First-principles data

Compound & Symmetry & System & Method & Remark & Result \\
\hline
zinc-blende boron nitride & - & substitutional Mg impurity at the B site, charge +1, spin 1, about C3v symmetry, nucleus: N with 4 B at 1.55 to 1.57 Å, 2.37 Å from the atom with the most spin, mean of 3 alike & DFT-HSE06 & probably depends on the cell's size & smallest-magnitude principal value of the ¹⁴N hyperfine tensor -0.01 MHz; principal component of A(¹⁴N) with the second-largest magnitude 0.04 MHz; largest-magnitude principal value of the ¹⁴N hyperfine tensor 4.51 MHz; core spin-polarisation contribution to the ¹⁴N Fermi contact term -1.50 MHz \\
unsupported (0001) nanosheet of 6 cation layers taken from the wurtzite polymorph of GaN (P6_3mc) & - & 2×2 cell, with 2 × (Cl⁻ added on the positive face and H⁺ added on the negative face) per 35 Å² cell & r²SCAN+rVV10 & not checked against measurements; unsure, as the film's gap is nearly or fully closed in r2SCAN+rVV10; sensitive to the arrangement of H & vacuum level of the positively polarized surface relative to the negatively polarized surface -1.21 eV \\
Ir & Fm-3m & cleavage through a sheet of Sn on Ir sites in the (111) plane, 3.91 Sn per nm² or 1 per 4 primitive cells of the plane, neutral cell, cut between atomic planes 2.22 Å apart, with Sn on the relaxed surface after cleaving & DFT-r2SCAN & - & Bader charge on Sn 0.90 e; shortest Sn-Ir interatomic distance 2.781 Å; height of tin relative to the outermost substrate atom 0.59 Å \\
near-interface C_O in an a-HfO$_2$/a-InGaZn$_4$O$_7$ stack & - & 3.7 Å into the amorphous InGaZn4O7 from interface 1 & TASK & one site in one model; one charge is only metastable; includes a wider rearrangement of the stack; an unsure charge correction; the same calculation in HSE06 missed its lab check & trap energy E$_T$ − E$_V$ for the +5/+4 transition, with respect to the a-InGaZn$_4$O$_7$ valence band -2.64 eV \\
a 3-atom Sn cluster on bare WC(0001), ending in W & - & lowest heaped or upright form & r²SCAN+rVV10 & - & closest Sn···Sn contact within the cluster 2.78 Å; shortest distance to a surface W atom 2.64 Å; q$_B$(cluster) -0.20 e; sum of the Hirshfeld spin moments of the cluster atoms 0.0 μ_B; binding energy of the cluster to the surface, relative to the free cluster in the same frozen geometry (positive if bound) 5.95 eV \\
4H-carborundum & - & substitutional Au impurity at the Si site, 4H polytype, charge -1, spin 1, on the hexagonal site of Si, about Cs symmetry, nucleus: Si with 4 C at 1.82 to 1.89 Å, 3.16 Å from the atom with the most spin & PBEsol on HSE06 geometries & the ground state is unsure & site spin magnetisation (Voronoi-cell integration) 0.005 electrons \\
bare β-Ga2O3(010) & - & surface O atom (bonded to 2 Ga, and to Hf of the adsorbate; 0.1 Å below the adsorbate-free surface's top heavy atom; one of 2 alike) beside reacted HfCl4 (split into Cl3Hf (on Ga and O) and Cl (on Ga)), coverage 0.73 per nm² & r²SCAN on r²SCAN+rVV10 geometries & the surface is metastable, as it has a lower form; other products may be lower & ground-state QTAIM charge of O -1.30 e; QTAIM charge of O in the presence of the core hole, including the hole's charge -0.80 e; spread of initial-state O 1s binding-energy shifts over like sites (maximum minus minimum) 0.13 eV \\
α-quartz SiO2(10-10) with 7.6 vicinal silanols per nm² & - & etch step (*O)3SiF + HF(g) + NH3(g) → (*O)2SiF2 + *OH + NH3(g) (HF breaking the Si-O back bond, with NH3 as the proton's relay), 1.31 nm² cell & r²SCAN+rVV10 & this method missed its lab check on barriers; a higher saddle may lie on the way; the reference surface relaxed to a lower form & transition-state energy relative to the separated reactants -0.35 eV; activation energy E$_a$ of the reverse reaction from an intermediate 0.08 eV \\
P42/nmc Al:ZrO$_2$ (12.5% Al on the cation sublattice, 3.12% compensating V_O on the O sublattice, dopants filling adjacent (010) cation planes in sequence, indexed in the polar-phase cell) & - & stress-free, Zr28Al4O62 cell & DFT-PBEsol & the same calculation in r2SCAN+rVV10 missed its lab check; the polar phase is strongly distorted & energy relative to the polar orthorhombic Pca2_1 phase -29.6 meV per formula unit \\
hydroxylated wz-ZnO(0001) (5.6 μ-OH nm⁻²) & - & surface Zn atom (bonded to 4 O; 1.3 Å below the adsorbate-free surface's top heavy atom) beside intact adsorbed SiMe3(NMe2), coverage 0.92 per nm² & r²SCAN+rVV10 & the slab has an unscreened polarization field; a bond of the surface opens & shortest Zn–O bond 1.96 Å; maximum bond distance r$_{max}$(Zn–O) 2.04 Å \\
monolayer of WSe2 & - & one impact of a neutral 5 eV H atom, incident along the normal, aimed at a point 0.1 Å from the highest W atom, on a line that passes 1.84 Å from Se at the top and 1.87 Å from Se at the top, slab at 0 K, at the moment of the greatest force on the projectile & r²SCAN molecular dynamics & one trajectory, not a mean & total force on the impinging particle 25.1 eV/Å; distance between the projectile and the nearest W atom 1.15 Å; projectile depth d below the host's uppermost atom (d < 0 above it) 0.52 Å; E$_k$(projectile) 0.06 eV \\
Ti at the Σ7 (111) twist grain boundary in fcc Cu & - & 0.86 solute atoms per nm² & DFT-r2SCAN & this method missed its lab check & min. E$_{seg}$, E(most stable segregation site) − E(most stable site in bulk Cu) -0.22 eV \\
SiO2 on Si0.75Ge0.25(110) strained to Si & - & Si dangling bond (backed by three Si, a centre of the Pb family) near the interface, 0.7 Å into the Si0.75Ge0.25 from interface 2, total charge 0, reaction: Si-H + HF → Si-F + H2 & DFT-HSE06 & one path at one site in one model; an end point may not be fully relaxed; not checked against measurements & ΔE$_{TS}$ relative to a lone neutral passivated DB and HF gas 2.09 eV; total-energy change from separated reactants to separated products -0.58 eV \\
a free-standing (011) film of 8 cation layers cut from polar orthorhombic (Pca21) ZrO2 & - & polar axis c, with 3 × (O replaced by NH) on each face per 38 Å² cell & r²SCAN+rVV10 & not checked against measurements; includes the effect of the field from its faces' net charge; the bare film is only metastable & substitution energy relative to the clean slab, per O replaced by NH, with NH$_3$ as reactant and H$_2$O as by-product (negative if exothermic) 0.966 eV \\
unmodified tantalum (110) & - & ordered monolayer of the thiol C11H22S (R-SH → RS* + ½ H2, R = undec-10-enyl) & rev-vdW-DF2 & not checked against measurements; a small difference, which magnifies errors & differential reaction energy per molecule from 3.72 to 4.35 molecules/nm² (negative = favorable) -3.4 eV; differential reaction energy per molecule from 4.35 to 5.21 molecules/nm² (negative = favorable) -2.6 eV \\
added nickel atom in densified amorphous SiO$_2$ & - & charge +1, mean over cells' lowest sites & DFT-r2SCAN & the glass is a bond-switching model & Bader charge on the Ni atom 0.76 e; M$_{tot}$ 1 μ_B \\
amorphous In-Ga-Zn oxide (In:Ga:Zn = 2:1:1) & - & O atom (bonded to 3 In and 1 Ga; to 2 In and 1 Ga without the defect; 3.04 Å from the defect) at an O vacancy with one H 3.4 Å away (charge -1; as H on metal; the missing O was bonded to 3 In and 1 Zn; the metals nearest to the vacant site are Ga at 1.6 Å, In at 1.7 Å, In at 2.4 Å, Zn at 3.0 Å and In at 3.6 Å) & DFT-r2SCAN & such values missed their lab check; a learned potential made the glass; metals trap two of the electrons, and in HSE06 such forms are almost never as stable as charge +1 & C_Q (e²qQ/h) of ¹⁷O 4.09 MHz; quadrupolar asymmetry parameter η$_Q$ 0.70 \\
Hf$_2$Si$_2$O$_5$N$_2$ with an amorphous structure & - & reaction Hf-O + HCl → Hf-Cl + H-O of one molecule with one Hf-O bond, mean over 3 typical bonds & rev-vdW-DF2 on r²SCAN+rVV10 geometries & the same calculation in r2SCAN+rVV10 missed its lab check on reaction energies; a learned potential made the glass; the search is unsure in glasses with a metal; many such bonds gave no path; at some sites the attacked bond doesn't fully break; at some sites it includes a lasting rearrangement of the glass & reaction energy relative to the gas-phase molecule and the pristine glass (negative = exothermic) 0.29 eV \\
interstitially dissolved N in the subsurface region of TiSi(210) terminated by Si and Ti & - & axes b < c < a, the most weakly bound atom of an adsorbed layer of 10.3 N atoms/nm² (10 per cell), with the others left on the surface, most stable site 2.15 to 4.3 Å deep & rev-vdW-DF2 & the layer reconstructs the surface, and other reconstructions may be lower & largest N-induced displacement of a host atom (all N atoms in the cell combined) 2.12 Å; lattice distortion energy of the host per cell, induced by all N atoms together 8.48 eV \\
mono-H-terminated Si(100)-(2×1) (one H bonded to each dimer atom) following adsorption of 2.5 HF per nm² & - & reaction HF(g) → HF(surface, split or whole), 1.18 nm² cell & rev-vdW-DF2//r²SCAN+rVV10 & r2SCAN+rVV10 missed its lab check on metals; a rebuilt layer, which a real surface needn't reach & mean ΔE$_{rxn}$ from 1.7 nm⁻² up to this coverage -1.21 eV \\
an extra Br atom in amorphous Ti42Si8N50 & - & in one cell, at the most stable site, with nearby atoms Ti 2.50, Ti 2.60, Ti 2.71, Ti 2.84, Ti 3.12 Å away, without zero-point energy & PBEsol on rescaled r²SCAN geometries & not checked against measurements; a site's energy may be too low, if the glass itself settled; a most stable site has a host atom moved to another place, and a lower one may have been missed; a learned potential made the glass & energy of solution per solute atom at the most favorable site with respect to gas-phase Br$_2$ -1.58 eV \\
bare CoSi2(111), ending in a Si-Co-Si trilayer & - & ordered monolayer of the amine C12H27N (R-NH2 → RNH2*, R = dodecyl) & rev-vdW-DF2 & this kind of calculation missed its lab check; at one density or more, not every molecule is bonded to the surface & energetically most favorable coverage on a per-molecule basis (out of 3.28, 4.1 and 5.47) 3.28 molecules/nm² \\
P_Nb substitutional defect in amorphous NbN & - & mean over sites & RPBE on r²SCAN geometries & not checked against measurements; a learned potential made the glass; only 2 sites gave a value; sites were chosen for an easy hop of the host's atom & binding energy of the solute–V_Nb pair at neighbouring sites (positive = bound) -0.03 eV; difference in vacancy-mediated diffusion activation energy from Nb self-diffusion, taken as barrier difference less vacancy binding energy -0.45 eV \\
InAlP$_2$ & P$\bar{4}$m2, #115 & substitutional Be impurity at the Al site, with the pure elements as reservoirs & r²SCAN with HSE06 band edges & not checked against measurements & midgap formation energy 0.99 eV; favoured charge state with the Fermi energy at the middle of the band gap -1 e \\